First-principles data

compound & case & theory & remark & result \\
\hline
HfO$_{2}$:Nd (Pca2₁, 6.25% cation-site substitution, 1.56% of O sites vacant for charge balance) & (111) film at +2% biaxial strain, one quasi-random Hf30Nd2O63 cell, uniform polarization reversal with the polar and spacer layers swapping roles & r²SCAN & the same calculation in r2SCAN+rVV10 missed its lab check; another path to the same state is lower; real films switch at far lower fields & intrinsic coercive field from the path's steepest slope (forward) 9.9 MV/cm; intrinsic coercive field from the path's steepest slope (backward) 9.4 MV/cm \\
rutile tin(IV) oxide & Cr substituting for Sn, neutral, 2 unpaired electrons, averaged over directions & HSE06 (partly with r²SCAN force constants) + T-matrix and Boltzmann transport & the same calculation in r2SCAN missed its lab check; leaves out scattering by the defect's spin or reorientation & threshold defect concentration (lowering the lattice thermal conductivity at 300 K by 10%) 5.6e+19 cm⁻³; threshold defect concentration (lowering the lattice thermal conductivity at 300 K by 50%) 8e+20 cm⁻³ \\